DFT results

KAuSe2 [P4/mbm, #127] | r2SCAN+rVV10 | EFG tensor eigenvalue V_zz for K: 0.51 ×10²¹ V/m² | EFG asymmetry parameter η at the K site: 0.00 | K quadrupolar coupling constant C_Q (absolute value): 0.743 MHz | highest K NQR frequency: 0.371 MHz | EFG tensor eigenvalue V_zz for Se: -38.2 ×10²¹ V/m² | EFG asymmetry parameter η at the Se site: 0.06
ordered CaTe0.5Se0.5 [R-3m, #166] | r2SCAN+rVV10 | EFG tensor eigenvalue V_zz for Ca: 0.056 ×10²¹ V/m² | EFG asymmetry parameter η at the Ca site: 0.00 | Ca quadrupolar coupling constant C_Q (absolute value): 0.056 MHz | highest Ca NQR frequency: 0.012 MHz | EFG tensor eigenvalue V_zz for Te: 4.47 ×10²¹ V/m² | EFG asymmetry parameter η at the Te site: 0.00
Fe2NiPt5 [Pbam] | DFT (r2SCAN) | EFG tensor eigenvalue V_zz for Fe: -1.68 ×10²¹ V/m² | EFG asymmetry parameter η at the Fe site: 0.33 | EFG tensor eigenvalue V_zz for Ni: 1.43 ×10²¹ V/m² | EFG asymmetry parameter η at the Ni site: 0.65 | Ni quadrupolar coupling constant C_Q (absolute value): 5.60 MHz | highest Ni NQR frequency: 2.99 MHz
La6ScGe2S14 [P3, #143] | DFT (r2SCAN) | EFG tensor eigenvalue V_zz for Sc: 0.97 ×10²¹ V/m² | EFG asymmetry parameter η at the Sc site: 0.00 | Sc quadrupolar coupling constant C_Q (absolute value): 5.17 MHz | highest Sc NQR frequency: 1.11 MHz